When CaAuHg3 in I4mm (on the lattice of CaAuZn3) is calculated with HSE06 (remark: without LO-TO splitting), the highest Γ-point phonon frequency is 237 cm^-1.
When PtCu2Ni in P4/mmm (constrained to the NiCu2In lattice) is calculated with PBEsol+SOC, the density of states within about 0.2 eV of the Fermi energy is 1.309 states/eV per atom and the largest atomic spin magnetic moment is 0.035 μB.
We ran GGA-PBEsol on ordered Sr0.5Ca0.5O in R-3m and found that its hole effective mass (harmonic mean over directions) is 0.809 m₀, its GH is 66.96 GPa, its E_VRH is 165.1 GPa, its elastic constant C11 is 187.4 GPa and its elastic constant C12 is 58.96 GPa.
When epsilon-indium monoselenide (under 6 GPa pressure) is calculated with PET-OMAD-S+D3(BJ) (machine-learned potential), the average volume per atom is 24.3 Å^3/atom.
We ran GGA-PBEsol on Ga4In3SbAs6 in Cm and found that its bulk modulus B is 59 GPa.
When SnNi6Sb in P-6m2 is calculated with vdW-DF2, the heat of formation is 0.01 eV/atom.
We ran PET-OMat-S (machine-learned potential) on GaIn3Sc3N7 in R3m ((0001) biaxial strain, ε = +0.5%) and found that its total energy per atom referenced to zero strain is 0.757 meV atom⁻¹ and its average in-plane stress (σxx + σyy)/2 (tensile > 0) is 2.024 GPa.
When Sn4ScZrY2 in Cm is calculated with HSE06, the heat of formation is -0.71 eV/atom.
When Mn2SrSb2 in P-3m1 is calculated with PET-OMat-S (machine-learned potential) (remark: not the ground state; doubtful: it relaxed to a cell whose proportions differ from the given one's by over 8%; without LO-TO splitting), the highest Γ-point phonon frequency is 190 cm^-1.
When Li2GeSe3 in Imm2 is calculated with HSE06, the calculated bandgap is 1.52 eV.
We ran LDA on B19 PtNb and found that its heat of formation is -0.67 eV/atom.
When BeHgC4N4S4 in I-4 is calculated with GGA-PBEsol, the bulk modulus B is 7 GPa.